Relaxed structures from a DFT study of these cases:
- a 2-atom Mn cluster on a free monolayer of MoS2, with one top S in 16 missing
- a single Mn adatom on a free monolayer of MoS2, with one top S in 16 missing
- a 3-atom Mn cluster on a free monolayer of MoS2, with one top S in 16 missing
- a 4-atom Mn cluster on a free monolayer of MoS2, with one top S in 16 missing
- a 5-atom Mn cluster on a free monolayer of MoS2, with one top S in 16 missing
- a 6-atom Mn cluster on a free monolayer of MoS2, with one top S in 16 missing

They can include metastable forms and reference structures, such as a clean host or a free molecule. Learned potentials proposed many of the starting structures, and made any amorphous part.

A slab (Mn6Mo16S31, net moment 2 μB), relaxed in PBEsol with the first atom held:
53
Lattice="12.6927 0 0 -6.3464 10.9922 0 0 0 21.7" pbc="T T F"
S 1.587 0.916 2.052
S 6.413 3.556 2.049
S 4.75 6.317 1.965
S 8.042 6.292 2.017
S -3.101 9.079 2.012
S 3.192 9.1 2.046
S 6.367 9.133 2.014
S 4.777 0.827 2.061
S 8.012 0.85 2.105
S 11.141 0.868 2.136
S 0.01 3.603 2.147
S 3.149 3.575 2.058
S -1.527 6.316 2.13
S 1.592 6.324 2.096
S 0.03 9.071 2.09
S 9.584 3.558 2.165
Mo 6.431 7.25 3.449
Mo 4.782 4.47 3.517
Mo -4.683 10.015 3.509
Mo 6.361 1.716 3.616
Mo 3.205 1.752 3.621
Mo 7.954 4.501 3.597
Mo -3.134 7.286 3.607
Mo 3.211 7.266 3.553
Mo -1.568 9.997 3.619
Mo 1.601 10.002 3.629
Mo 4.786 9.965 3.584
Mo 9.554 1.735 3.725
Mo 0.044 1.761 3.681
Mo -1.558 4.519 3.713
Mo 1.632 4.518 3.662
Mo 0.045 7.269 3.674
S 4.915 6.355 5.008
S 1.624 0.775 5.15
S 11.211 0.72 5.242
S 4.773 0.823 5.169
S 7.928 0.817 5.203
S 6.311 3.467 5.226
S 0.05 3.596 5.228
S 3.245 3.602 5.211
S -1.571 6.382 5.211
S 1.702 6.358 5.237
S -3.178 9.099 5.197
S 0.015 9.106 5.189
S 3.167 9.101 5.225
S 9.481 3.629 5.277
S 7.947 6.494 5.276
Mn 7.234 8.608 5.51
Mn 5.262 9.355 6.119
Mn 4.895 4.701 6.358
Mn 7.598 4.739 6.388
Mn 3.574 7.234 6.366
Mn 6.06 6.883 7.021

A slab (Mn6Mo16S31, net moment 6 μB), relaxed in rev-vdW-DF2 with the first atom held:
53
Lattice="12.6927 0 0 -6.3464 10.9922 0 0 0 21.7" pbc="T T F"
S 1.587 0.916 2.052
S 4.746 6.3 1.985
S 8.034 6.264 2.012
S -3.079 9.045 1.99
S 6.365 9.112 1.994
S 4.781 0.82 2.073
S 8.012 0.817 2.129
S 6.404 3.539 2.079
S 3.159 3.569 2.08
S -1.541 6.285 2.122
S 1.576 6.289 2.087
S 0.047 9.059 2.093
S 3.216 9.088 2.108
S 11.137 0.81 2.191
S 9.562 3.53 2.186
S 0 3.569 2.156
Mo 6.431 7.241 3.458
Mo -4.674 9.993 3.484
Mo 4.787 4.466 3.575
Mo 3.173 7.226 3.597
Mo -3.148 7.263 3.618
Mo -1.563 9.97 3.63
Mo 0.035 1.738 3.719
Mo 3.207 1.741 3.651
Mo 6.376 1.698 3.651
Mo -1.565 4.491 3.738
Mo 1.609 4.489 3.694
Mo 7.943 4.5 3.652
Mo 0.028 7.242 3.68
Mo 4.852 9.92 3.684
Mo 1.602 9.984 3.679
Mo 9.542 1.708 3.768
S 4.882 6.386 5.051
S 1.621 0.729 5.183
S 4.774 0.797 5.212
S -1.589 6.363 5.24
S 3.194 9.033 5.245
S -3.226 9.086 5.197
S -0.005 9.072 5.235
S 11.195 0.725 5.331
S 7.926 0.796 5.278
S 6.325 3.489 5.263
S 0.037 3.569 5.287
S 3.235 3.587 5.264
S 9.489 3.615 5.329
S 1.629 6.318 5.263
S 7.889 6.545 5.289
Mn 6.938 8.826 5.517
Mn 4.959 4.711 6.546
Mn 7.557 4.753 6.57
Mn 5.002 9.545 6.585
Mn 3.558 7.106 6.77
Mn 6.073 7.008 7.065

A slab (Mn6Mo16S31, net moment 6 μB), relaxed in PBEsol with the first atom held:
53
Lattice="12.6927 0 0 -6.3464 10.9922 0 0 0 21.7" pbc="T T F"
S 1.587 0.916 2.052
S 4.769 0.894 1.988
S 7.933 0.895 1.973
S 11.136 0.919 2.04
S 3.193 3.655 2.032
S 6.349 3.651 2.011
S 9.533 3.659 2.007
S -1.56 6.353 2.019
S 1.604 6.353 2.03
S 4.777 6.394 2.044
S 7.948 6.397 2.026
S -3.149 9.095 2.001
S 0.009 9.106 1.985
S 3.171 9.094 2.004
S 0.021 3.594 2.07
S 6.352 9.154 2.058
Mo 6.356 1.802 3.542
Mo 9.491 1.82 3.535
Mo -1.559 10.049 3.533
Mo -4.702 10.056 3.537
Mo 1.577 10.057 3.524
Mo 4.715 10.071 3.539
Mo 0.014 1.787 3.639
Mo 3.22 1.816 3.566
Mo -1.574 4.537 3.584
Mo 1.606 4.538 3.597
Mo 7.937 4.55 3.559
Mo 4.785 4.556 3.584
Mo -3.138 7.271 3.573
Mo 0.018 7.287 3.563
Mo 3.176 7.275 3.588
Mo 6.366 7.315 3.577
S 4.8 0.875 5.095
S 7.923 0.883 5.085
S 3.21 3.634 5.133
S 6.367 3.619 5.109
S 9.508 3.631 5.109
S -1.549 6.366 5.12
S 1.583 6.371 5.129
S 7.963 6.385 5.132
S -3.103 9.089 5.105
S 0.015 9.139 5.085
S 3.123 9.109 5.101
S 1.726 0.857 5.198
S 10.979 0.893 5.19
S 0.012 3.638 5.162
S 4.792 6.411 5.157
Mn 6.332 9.28 5.342
Mn -4.686 9.943 6.399
Mn 0.017 0.681 6.545
Mn 4.631 10.02 6.452
Mn 6.448 7.516 6.562
Mn 6.371 9.59 7.986

A slab (Mn6Mo16S31), relaxed in rev-vdW-DF2 with the first atom held:
53
Lattice="12.6927 0 0 -6.3464 10.9922 0 0 0 21.7" pbc="T T F"
S 1.587 0.916 2.052
S 3.194 3.657 2.047
S 4.782 0.884 2.057
S 7.952 0.888 2.068
S 11.122 0.893 2.085
S 0.013 3.645 2.054
S 6.36 3.635 2.062
S 9.534 3.636 2.064
S -1.564 6.382 2.059
S 1.603 6.395 2.065
S 4.773 6.404 2.09
S 7.949 6.388 2.074
S -3.155 9.113 2.065
S 0.007 9.14 2.072
S 3.184 9.121 2.097
S 6.333 9.129 2.105
Mo 0.009 1.837 3.635
Mo 3.205 1.832 3.606
Mo 6.361 1.803 3.631
Mo 9.526 1.815 3.64
Mo 4.776 4.547 3.631
Mo 7.944 4.542 3.628
Mo -1.569 4.556 3.631
Mo 1.601 4.558 3.626
Mo -3.141 7.28 3.635
Mo 0.013 7.303 3.636
Mo 6.374 7.299 3.646
Mo -4.75 10.054 3.596
Mo -1.577 10.054 3.642
Mo 1.58 10.059 3.645
Mo 3.17 7.285 3.657
Mo 4.765 10.065 3.651
S 1.615 0.884 5.148
S 4.77 0.9 5.192
S 7.938 0.898 5.207
S 3.186 3.639 5.194
S 6.36 3.631 5.197
S 9.534 3.644 5.202
S 0.02 3.658 5.201
S -1.556 6.378 5.204
S 1.578 6.37 5.208
S 4.754 6.369 5.235
S 7.984 6.371 5.22
S -3.204 9.116 5.2
S -0.002 9.134 5.21
S 3.146 9.11 5.216
S 11.121 0.906 5.253
Mn 6.445 9.193 5.545
Mn 4.708 9.968 6.636
Mn 6.39 7.239 6.659
Mn 0.357 0.275 6.994
Mn -4.619 9.238 7.106
Mn 5.965 8.886 8.349
